{"compound": "amorphous InGaZnO4 (a-InGaZnO4)", "system": "metal with a share of the trapped electrons at an O vacancy holding one H (charge -1; with two electrons trapped on metals)", "method": "HSE06 on r²SCAN geometries", "remark": "such values missed their lab check; a learned potential made the glass; some sites may ionize in a larger cell; some sites include a lasting rearrangement of the glass; most sites are probably less stable than at charge +1", "absolute ⁶⁷Zn C_Q (mean of 19 sites where that metal is Zn) [MHz]": 22.5, "⁶⁷Zn NMR quadrupolar coupling magnitude abs(C_Q), lowest of 19 Zn sites [MHz]": 9.6, "max abs(C_Q) of ⁶⁷Zn over 19 sites where the atom is Zn [MHz]": 49.0, "1σ variation over 19 Zn sites in the unsigned ⁶⁷Zn NMR quadrupolar coupling C_Q [MHz]": 10.5, "size of the quadrupole coupling C_Q of ⁶⁷Zn (mean over the 3 sites where it's bonded to 2 O and 1 H) [MHz]": 30.6, "size of the quadrupole coupling C_Q of ⁶⁷Zn (mean over the 12 sites where it's bonded to 3 O) [MHz]": 20.8}
{"compound": "BCl2 adsorbed on α-cristobalite SiO2(101) with 4.9 × 10¹⁴ single silanols per cm²", "system": "coverage 0.61 per nm², reacted: split into BOHCl (with OH from the surface, unbound) and Cl (on Si), 1 B-Cl bond opened", "method": "r²SCAN+rVV10", "remark": "this method missed its lab check; other products may be lower", "ΔE_ads, reactive, from the gas phase (exothermic < 0) [eV]": -0.87}